Calculated properties

compound  symmetry  case  theory  result
Ir₃Pt(100) slab  I4/mmm, no. 139  slab thickness = 5.8 Å  vdW-DF2  E_vac − E_F 5.49 eV
PtNi₃O₆  R3, no. 146  neutral Ni vacancy (V(Ni)) (site 3 of 3), 40 atoms/cell  r2SCAN  total magnetization of the cell 0.000 μ_B; highest spin magnetic moment among all atomic sites 1.572 μ_B